formula, theory, remark, result
gas-phase reaction Hf(SiH3)4 → Hf(SiH3)3 + SiH3, a collision-limit estimate on PBE0-D3(BJ), not checked against measurements, upper bound on log10(k∞/s⁻¹) at 400 °C -0.6
gas-phase reaction MgCp(SiH3) → MgCp + SiH3, a collision-limit estimate on r²SCAN-D4//PBE0-D3(BJ), not checked against measurements, upper bound on log10(k∞/s⁻¹) at 200 °C -8.6; upper bound on log10(k∞/s⁻¹) at 300 °C -4.0; upper bound on log10(k∞/s⁻¹) at 400 °C -0.8